DFT results

BiCu2O4 (space group I41/a)
functional: r²SCAN
DOS effective mass m_d* of the conduction band: 4.9 m₀
300 K effective density of conduction-band states N_C: 2.7e+20 cm^-3
E(next same-spin CB) − E(lowest CB): 0.28 eV
effective mass (holes): 2.8 m₀
valence-band density-of-states effective mass: 4.2 m₀
effective density of states at the valence band edge at 300 K: 2.2e+20 cm^-3

Sc2Pd4Zn3 (space group C2/m)
functional: r²SCAN
principal component of the electric field gradient at the scandium site: 1.97 ×10²¹ V/m²
asymmetry parameter η of the Sc EFG tensor: 0.12
magnitude of C_Q(Sc): 10.5 MHz
highest pure quadrupole resonance frequency of scandium: 2.24 MHz

Cu-Rh-Sn compound Cu2RhSn (space group No. 123)
functional: r²SCAN
Re(ε) at 633 nm: -3.1
optical dielectric constant (imaginary part, 633 nm): 14

potassium calcium thorium oxide (K2CaThO4) (space group No. 10)
functional: HSE
computed bandgap: 5.0 eV

Ca3Ni4B4N3 (space group No. 139)
functional: r²SCAN
shear modulus: 83.6 GPa
E: 212 GPa
Poisson's ratio (μ): 0.27
mass per unit volume: 4.69 g/cm^3
bulk modulus of elasticity: 152 GPa
universal anisotropy: 0.52

Ba-Sn-Bi compound Ba4SnBi4 (space group No. 137)
functional: r2SCAN+rVV10
average Bader volume of Ba: 32.1 Å³
average Bader volume of Sn: 27.2 Å³
average Bader volume of Bi: 57.6 Å³

sodium copper iridium oxide (Na3Cu2IrO6) (space group No. 12)
functional: r2SCAN+U
⟨μ_spin(Cu)⟩ including induced moments: 1 Bohr magnetons
⟨μ_spin(Ir)⟩ including induced moments: 2 Bohr magnetons

MnPd3Al2 (space group P4/mmm)
functional: r²SCAN
Re(ε) at 633 nm: -4.6
optical dielectric constant (imaginary part, 633 nm): 11

vanadium platinum germanide (VPtGe) (space group No. 11)
functional: r²SCAN
(ρλ)_max (worst transport axis): 38.5 ×10⁻¹⁶ Ω m²

Ce-Rh-Sn compound Ce2Rh3Sn5 (space group No. 36)
functional: r²SCAN
occupation n_5d per Ce atom: 2.3
mean energy of the filled cerium 5d states measured from the Fermi level: -2.60 eV
occupation n_4f per Ce atom: 1.1
mean energy of the filled cerium 4f states measured from the Fermi level: -0.40 eV
occupation n_4d per Rh atom: 8.4
mean energy of the filled rhodium 4d states measured from the Fermi level: -2.44 eV

Fe-Pt-Cu compound FePt4Cu3 (space group No. 123)
functional: r²SCAN
average Bader volume of Fe: 9.4 Å³
average Bader volume of Pt: 17.2 Å³
average Bader volume of Cu: 10.2 Å³

Y-Rh compound Y4Rh (space group No. 87)
functional: r²SCAN
enthalpy of formation: -0.3 eV atom⁻¹